BEEF-vdW run on Ta₃NbSe₃S₃ (Pm, no. 6) finished: density of states N(E) averaged over approximately EF ± 0.4 eV = 0.433 states/eV per atom, mixing enthalpy with respect to Pm Nb₄Se₃S₃ and Pm Ta₄Se₃S₃ = -5.183 meV per atom
r2SCAN run on BaAg₃Sb₂ (C2/m, no. 12), (110)-oriented surface, 4.4 Å thick finished: E_vac − E_VBM = 3.25 eV
LDA run on FeCoSi, (010)-oriented film, approximately 7 Å thick finished: magnetization M = 0.95 μB/atom
r2SCAN+rVV10 run on KVS2O8 (R-3), N substituting for O (4-fold site), 1 in 32 finished: total magnetization of the cell = 7 Bohr magnetons, largest local magnetic moment (spin contribution) = 1.629 Bohr magnetons